Simulation summary

Sr3CaCu4O8 (Pmmm), (010) surface, ending in half a plane of Cu4O4 over Sr3CaO4, from the bulk band edges by DFT (r2SCAN) => ionization potential 5.2 eV
alpha-Al₂Ca₃N₄, (100) surface plane, terminated by Ca over N, from the bulk band edges by DFT (r2SCAN) => ionization potential 3.8 eV
CaO₅Sn₂ (P-1), (001) surface plane, terminated by a half-occupied layer of Sn over O, from the bulk band edges by DFT (r2SCAN) => ionization potential 7.3 eV
O₁₂PtSr₄Zr₃ (P-1), (100) surface plane, terminated by O over O and O, from the bulk band edges by DFT (r2SCAN) => ionization potential 5.3 eV
Ba₃OS₂ (P-3m1), (10-13) surface plane, terminated by a half-occupied layer of O over Ba, from the bulk band edges by hybrid DFT (HSE06) => ionization potential 4.4 eV
C₂₀H₂₈N₈Na₂NiO₆ (P-1), (001) surface plane, terminated by N (out of CN) over a half-occupied layer of H, C (out of CN), a half-occupied layer of H, C, N (out of CN), a half-occupied layer of H, H, C, N, C (out of CN) and H, from the bulk band edges by hybrid DFT (HSE06) => ionization potential 6.1 eV
H₆OsSr₂ (Fm-3m), (110) surface plane, terminated by 2 H over Sr₂OsH₂, from the bulk band edges by DFT (r2SCAN) => ionization potential 4.3 eV
B₂Ca₂O₅ (P2₁/c), (10-3) surface plane, terminated by O (out of CaBO₄) over CaBO, CaBO₃ (out of CaBO₄) and CaBO₄, from the bulk band edges by DFT (r2SCAN) => ionization potential 6.0 eV
perovskite BaHfS₃, (001) surface plane, terminated by 2 S over S, from the bulk band edges by DFT (r2SCAN) => ionization potential 6.3 eV
Ag₃TaTe₄ (P-43m), (111) surface plane, terminated by 3 Ag over 4 Te, from the bulk band edges by hybrid DFT (HSE06) => ionization potential 6.3 eV
Ag3Ga2AlSe6 (I-4), (105) surface, ending in GaSe over Se, AlSe, Ag, Se, Ag, GaSe, Se and AlSe, from the bulk band edges by DFT (r2SCAN) => ionization potential 5.8 eV
Ba₂Li₃N₄Nb (C2/c), (001) surface plane, terminated by Li over BaN, from the bulk band edges by DFT (r2SCAN) => ionization potential 3.1 eV
beta-BiFeO₃, (100) surface plane, terminated by 2 O over Bi, from the bulk band edges by r2SCAN+U => ionization potential 6.0 eV
AgCuHgS₄Si (I-4), (101) surface plane, terminated by a half-occupied layer of Hg over S, from the bulk band edges by hybrid DFT (HSE06) => ionization potential 5.9 eV
BiCoO₆Se (P-31c), (10-10) surface plane, terminated by a half-occupied layer of Bi₂O₄ over CoSe, from the bulk band edges by hybrid DFT (HSE06) => ionization potential 7.1 eV
SrV(PO4)2 (C2/m), (001) surface, ending in half a plane of Sr over O, from the bulk band edges by r2SCAN+U => ionization potential 4.3 eV
La₄O₄SSe₂ (Amm2), (100) surface plane, terminated by a half-occupied layer of LaO over Se, from the bulk band edges by DFT (r2SCAN) => ionization potential 4.8 eV
Li2Ag4P6O18·2H2O (P-1), (100) surface, ending in AgO2 over H, from the bulk band edges by DFT (r2SCAN) => ionization potential 6.0 eV
CdS (R3m), (11-20) surface plane, terminated by CdS over CdS, from the bulk band edges by hybrid DFT (HSE06) => ionization potential 6.7 eV [measured: CdS (P63mc): ionisation energy 7.21 eV]
BaO₄Sn₃ (P-62c), (10-10) surface plane, terminated by Sn over 2 O, from the bulk band edges by hybrid DFT (HSE06) => ionization potential 5.3 eV
NO₃Tl-III (Pnma), (100) surface plane, terminated by O over O and NO₂, from the bulk band edges by DFT (r2SCAN) => ionization potential 6.8 eV
Ba(BF4)(PF6) (P-62m), (11-20) surface, ending in 2 F over BF2 and 2 F, from the bulk band edges by DFT (r2SCAN) => ionization potential 11.3 eV
cubic antiperovskite ClNa₃O, (210) surface plane, terminated by Na₂O over NaCl, from the bulk band edges by hybrid DFT (HSE06) => ionization potential 4.8 eV
BaTe₂ (I4/mcm), (112) surface plane, terminated by Te over Ba₂Te₂, from the bulk band edges by hybrid DFT (HSE06) => ionization potential 4.2 eV